HSE06 predicts that a non-defective Si-O bond near the interface of a nitrided SiO₂ layer on Si(001) (0.9 Å into the amorphous SiO2 from interface 1, total charge 0, reaction: among the atoms of Si-O + H2O, a step that breaks O-H and forms Si-O and O-H) (remark: one path at one site in one model; the reactants have a lower arrangement; not checked against measurements) has a total-energy change from initial to final state of 1.62 eV.